1. orthorhombic Ga2Al2P3As (space group Cmm2, no. 35), neutral aluminum-on-arsenic antisite (AlAs), 32-atom supercell, referenced to the pure elements: SCAN (remark: doubtful: it includes the strain energy of another functional's geometry) energy of formation 3.68 eV
2. monoclinic Cd5STe4 (space group Cm, no. 8): GW (G0W0 from r2SCAN) theoretical max. energy gap near EF 1.288 eV, theoretical energy gap between occupied and unoccupied states 1.288 eV
3. monoclinic NiAu2Sn4 (space group C2/m, no. 12), (001) facet, 11.5 Å thick layer: GAM (remark: doubtful: it includes the strain energy of another functional's geometry) surface energy γ 0.30 J/m^2
4. RhClI2 (space group C2/m): MS0 (remark: doubtful: it includes the strain energy of another functional's geometry) E_form -0.59 eV atom⁻¹
5. LaTi2Ga4, (100) film, about 14 Å thick (on the ordered crystal's own axes), with In for the outermost Ga: DFT (PBEsol) mean density of states in a window of roughly ±0.2 eV centred on EF 1.092 states/eV per atom
6. Sn3Si2 (space group Cm), neutral Si vacancy (site 2 of 4), 30-atom cell, Si-rich: DFT (PBEsol) energy of formation 1.33 eV
7. A15 Nb3Si (space group Pm-3n), Bi substituting for Si, 12.5% Bi: DFT-LDA mean density of states in a window of roughly ±0.4 eV centred on EF 1.057 states/eV per atom
8. Al4PAsSb2 (space group Cm): DFT (PBEsol) compression modulus 65 GPa